Simulation summary

Ta4WN5 in P-6m2 / PBEsol / stiffness matrix element C33: 802.0 GPa / stiffness matrix element C44: 208.4 GPa / ν_VRH: 0.241 / v_L (polycrystal): 6.635 km/s / transverse acoustic velocity v_T in polycrystalline form: 3.876 km/s / Debye temperature from elastic constants: 584.1 K
Ti2RhAl3 in P3m1 / HSE06 / stiffness matrix element C33: 283.1 GPa / stiffness matrix element C44: 46.84 GPa / ν_VRH: 0.309 / v_L (polycrystal): 6.184 km/s / transverse acoustic velocity v_T in polycrystalline form: 3.253 km/s / Debye temperature from elastic constants: 430.6 K
Y2Ni2Te in P-6m2 / PBEsol / stiffness matrix element C33: 136.5 GPa / stiffness matrix element C44: 28.88 GPa / ν_VRH: 0.349 / v_L (polycrystal): 4.356 km/s / transverse acoustic velocity v_T in polycrystalline form: 2.098 km/s / Debye temperature from elastic constants: 252.6 K
CaAu3B in P4mm / HSE06 / stiffness matrix element C33: 186.8 GPa / stiffness matrix element C44: 1.93 GPa / ν_VRH: 0.435
Zr4GaC2P in P-6m2 / PBEsol / stiffness matrix element C33: 258.2 GPa / stiffness matrix element C44: 110.9 GPa / ν_VRH: 0.237 / v_L (polycrystal): 6.690 km/s / transverse acoustic velocity v_T in polycrystalline form: 3.927 km/s / Debye temperature from elastic constants: 514.6 K
BaSc2AgZn in I4mm / PBEsol / stiffness matrix element C33: 57.30 GPa / stiffness matrix element C44: 16.36 GPa / ν_VRH: 0.328 / v_L (polycrystal): 3.687 km/s / transverse acoustic velocity v_T in polycrystalline form: 1.863 km/s / Debye temperature from elastic constants: 210.7 K
IrNiSi4 in R-3m / HSE06 / stiffness matrix element C33: 296.3 GPa / stiffness matrix element C44: 47.03 GPa / ν_VRH: 0.379 / v_L (polycrystal): 5.878 km/s / transverse acoustic velocity v_T in polycrystalline form: 2.593 km/s / Debye temperature from elastic constants: 360.8 K
CaScB4 in P6/mmm / HSE06 / stiffness matrix element C33: 346.9 GPa / stiffness matrix element C44: 128.8 GPa / ν_VRH: 0.127 / v_L (polycrystal): 10.70 km/s / transverse acoustic velocity v_T in polycrystalline form: 6.992 km/s / Debye temperature from elastic constants: 1025 K
TaV5W2 in I4/mmm / PBEsol / stiffness matrix element C33: 337.7 GPa / stiffness matrix element C44: 40.30 GPa / ν_VRH: 0.388 / v_L (polycrystal): 5.063 km/s / transverse acoustic velocity v_T in polycrystalline form: 2.165 km/s / Debye temperature from elastic constants: 300.9 K
GaSbTeO6 in P312 / PBEsol / stiffness matrix element C33: 36.51 GPa / stiffness matrix element C44: 12.65 GPa / ν_VRH: 0.311 / v_L (polycrystal): 4.217 km/s / transverse acoustic velocity v_T in polycrystalline form: 2.207 km/s / Debye temperature from elastic constants: 298.7 K
TiPt5P in P4/mmm / PBEsol / stiffness matrix element C33: 359.0 GPa / stiffness matrix element C44: 65.02 GPa / ν_VRH: 0.364 / v_L (polycrystal): 4.568 km/s / transverse acoustic velocity v_T in polycrystalline form: 2.115 km/s / Debye temperature from elastic constants: 287.8 K
BaInSiH in P3m1 / PBEsol / stiffness matrix element C33: 50.71 GPa / stiffness matrix element C44: 38.81 GPa / ν_VRH: 0.198 / v_L (polycrystal): 4.216 km/s / transverse acoustic velocity v_T in polycrystalline form: 2.588 km/s / Debye temperature from elastic constants: 302.4 K